First-principles data

beta-SiC, Zn-for-Si substitution, spin-3/2 defect in the +1 charge state, nearly tetrahedral (Td) symmetry, 3C host by DD-PBE0 on HSE06 geometries (remark: such values missed their lab check; not corrected for spin contamination; values under 150 MHz may be the supercell's) -> zero-field splitting D (spin-spin part only) 0.00 MHz, size of the zero-field splitting E (spin-spin part only) 0.00 MHz